DFT results

NbPt2Se4STe [Cm]; r2SCAN; mean distance from the Nb site to its 8 nearest neighbours: 2.766 Å
NbPtS2Se2 [Cm]; r2SCAN+D3(BJ); mean distance from the Nb site to its 8 nearest neighbours: 2.656 Å